Simulation summary

formula & symmetry & system & theory & mean Cu 2p3/2 BE (with core hole) [eV] & largest Cu 2p3/2 core-level shift between any two sites [eV] \\
\hline
BaSrCu2 & P63mc & element: Cu & r²SCAN, with a core hole & 932.98 & 0.01 \\